Calculated properties

Compound & Symmetry & Case & Theory & Remark & Result \\
\hline
silanol-terminated SiO2 (α-cristobalite, (101) face) with 4.9 single ≡Si–OH sites per nm² & - & O atom (in a molecule with no bond to the surface; bonded to C; accepting 2 H bonds from O) of intact adsorbed tBuCOOH, at a coverage of 0.61/nm² & r2SCAN ΔSCF on r2SCAN+rVV10 geometries & its lab check passed, but had no case like this & core-level O 1s binding energy (from the vacuum level of the adsorbate-free surface, calibrated to one measured line) 538.01 eV; core-level O 1s binding-energy shift (relative to the substrate's own line) 0.04 eV; initial-state part of the O 1s shift (relative to the substrate's own line) 0.12 eV; final-state (screening) part of the O 1s shift (relative to the substrate's own line) -0.08 eV \\
single Fe adatom on a free-standing pristine 1H-NbS2 monolayer & - & at the transition state for crossing the sheet & rev-vdW-DF2 & - & distance from the sheet's mid-plane 0.58 Å; Bader charge of Fe 0.41 e; Hirshfeld moment of Fe 1.13 μB; net spin moment 1.43 μB; shortest Fe-S distance 2.19 Å; shortest Fe-Nb distance 2.34 Å \\
MoO2(a) → MoO(a) + O(a) on the Si-terminated (112) face of the tetragonal polymorph of MoSi2 & - & - & rev-vdW-DF2 & a much lower path may exist & Mo-O distance in the transition state (breaking bond) 2.21 Å; magnitude of the transition state's imaginary frequency (rigid slab) 101 cm-1; net Bader charge on the adsorbate in the transition state -2.03 e; zero-point correction to the forward barrier -0.02 eV \\
zincblende InAs & F-43m, no. 216 & copper substitutional on indium & r2SCAN+rVV10 with HSE06 band edges & a further charge may be stable; this method missed its lab check & highest stable charge 0.00 e; lowest stable charge -1 e \\
clean 2×1-reconstructed Si(001) surface containing rebonded SB steps & - & reaction AsH3(g) → AsH2* + H* (dissociative adsorption) at two neighbouring rebonded atoms at a step's foot (bare Si and bare Si), in-plane supercell area 4.73 nm² & transition-state theory on r2SCAN+rVV10 & this method missed its lab check on barriers; the steps were kept buckled, though a level form with spins is lower in some methods & log10 of the rate constant of crossing the barrier in s⁻¹ (from the adsorbed state, 1000 °C) 11.9 \\
reaction Al(C2H5)2(EtCp)* → Al(C2H5)2* + (EtCp)* on Al/Ir-terminated IrAl(110) & - & - & harmonic transition-state theory on rev-vdW-DF2 & this method missed its lab check on barriers & log10 of the forward rate constant in s⁻¹ (200 °C) 5.9; log10 of the forward rate constant in s⁻¹ (300 °C) 7.2; log10 of the forward rate constant in s⁻¹ (400 °C) 8.2; log10 of the backward rate constant in s⁻¹ (300 °C, per site at unit coverages) 6.8; log10 of the reaction probability per collision from the gas (300 °C) 0.0 \\
reaction Ru(tmm)(CO)3* + O* → Ru(tmm)(CO)2* + CO2* on Ru(10-11) & - & tmm: trimethylenemethane & harmonic transition-state theory on r2SCAN+rVV10//rev-vdW-DF2 & the same calculation in rev-vdW-DF2 missed its lab check on barriers; only an estimate, as no saddle converged & log10 of the forward rate constant in s⁻¹ (200 °C, per site at unit coverages) -7.7; log10 of the forward rate constant in s⁻¹ (300 °C, per site at unit coverages) -4.0; log10 of the forward rate constant in s⁻¹ (400 °C, per site at unit coverages) -1.4; log10 of the backward rate constant in s⁻¹ (300 °C, per site at unit coverages) -0.7 \\
initially bare monoclinic ZrO2(-111), after adsorbing 3.0 HCl per nm² & - & 1.33 nm² cell & r2SCAN+rVV10 & from a provisional projection & mean ICOHP of the intact back bonds to O before the modification (surface Zr bonded to 1 Cl of the added atoms) -4.39 eV; mean ICOHP of the intact back bonds to O after the modification (surface Zr bonded to 1 Cl of the added atoms) -4.09 eV \\
non-crystalline In–Ga–Zn oxide with [In]:[Ga]:[Zn] = 4:2:3 & - & In atom (bonded to 6 O; 3.86 Å from the defect) at an O vacancy holding one H (charge +1; as H on metal; the missing O was bonded to 1 In, 1 Ga and 1 Zn; nearest metals Ga at 1.9 Å, Zn at 2.3 Å, In at 2.6 Å, Zn at 3.0 Å and In at 3.5 Å) & r²SCAN & not checked against measurements; a learned potential made the glass; without the cell's charged background, about 0.2 eV higher per unit of positive charge; with the core hole its sign may differ & initial-state In 1s binding-energy shift (relative to its element's mean in the defect-free film) -0.15 eV; initial-state In 1s binding-energy shift (relative to the same atom without the defect) 0.08 eV \\
baddeleyite-type HfO2 & - & gold substitutional on hafnium, spin state with total moment 1 μB for defect charge +2 and 0 μB for defect charge +1 & DD-r2SCAN & the host also self-traps holes; from an extrapolated curve; such barriers missed their lab check, and real ones can be far lower & classical capture barrier from the configuration-coordinate curves (hole capture at charge +1) 0.04 eV; Marcus capture barrier (hole capture at charge +1) 0.04 eV \\
the gas-phase reaction ZnCl(NHiPr) → ZnCl + NHiPr & - & - & ωB97M(2)//PBE0-D3(BJ) & not checked against measurements & bond dissociation enthalpy at 298 K 325.3 kJ/mol \\
gas-phase dissociation Rh(NH2)(chd) → Rh(NH2) + chd & - & chd: 1,3-cyclohexadiene & B2GP-PLYP-D3(BJ)//ωB97X-D3(BJ) & not checked against measurements & bond dissociation energy at 0 K 3.45 eV \\
clean (110) facet of W & - & reaction Hf(NO3)4 → HfN4O12* (with its ring open) at a full inhibitor layer of acetylacetone (enol) (bound by Hacac → C5H7O2* + ½ H2; 2.7 per nm²), less one molecule per cell,, surface cell area 1.48 nm², p = 10 Pa & transition-state theory on rev-vdW-DF2//r2SCAN+rVV10 & not checked against measurements; an upper limit; its electronic state is in doubt; other bonds change too; with estimated vibrations & log10 of the net rate per site in s⁻¹, ignoring competing reactions (150 °C) 4.1; log10 of the net rate per site in s⁻¹, ignoring competing reactions (250 °C) 4.0; log10 of the net rate per site in s⁻¹, ignoring competing reactions (350 °C) 4.0 \\
Al0.75Sc0.25N (wurtzite), B content 8.33% of cation sites & - & (0001) thin film under -2% biaxial strain, one quasirandom Al32Sc12B4N48 supercell & r2SCAN+rVV10 & - & mean Bader charge of Al 2.50 e; mean Bader charge of B 2.26 e; mean Bader charge of Sc 1.87 e; mean Bader charge of N -2.32 e \\
gas-phase reaction HfCp2Cl2 + Si(OH)(CH3)(OSiH3)2 → Hf(OSi(CH3)(OSiH3)2)Cp2Cl + HCl & - & second reactant: a molecular model of a silanol beside a methyl; surface modeled: a low-k organosilicate & transition-state theory with Eckart tunneling on r2SCAN-D4//ωB97X-D3(BJ) & not checked against measurements; overstated, as the saddle lies below the reactants & log10 of the rate constant in cm³ molecule⁻¹ s⁻¹ (100 °C, high-pressure limit) -16.8; log10 of the rate constant in cm³ molecule⁻¹ s⁻¹ (200 °C, high-pressure limit) -17.0; log10 of the rate constant in cm³ molecule⁻¹ s⁻¹ (300 °C, high-pressure limit) -17.1; log10 of the rate constant in cm³ molecule⁻¹ s⁻¹ (400 °C, high-pressure limit) -17.2 \\
wurtzite AlN with Ca on 12.5% of the cation sites and compensating vacancies on 4.17% of the N sites & - & no applied stress, one SQS realization with cell contents Al42Ca6N46 & r²SCAN & the same calculation in HSE06 missed its lab check & computed band gap (counting any defect levels) 0.95 eV \\